Simulation summary

## trigonal Zr3VIn2C2 (space group P3m1, No. 156)
r²SCAN results
nearest neighbours (V–C): 2.13 Å
nearest neighbours (Zr–C): 2.28 Å
nearest neighbours (V–In): 2.97 Å
nearest neighbours (Zr–In): 3.17 Å

## monoclinic HfCuAu4 (space group C2/m, No. 12)
r²SCAN results
volume: 17.1 Å³/atom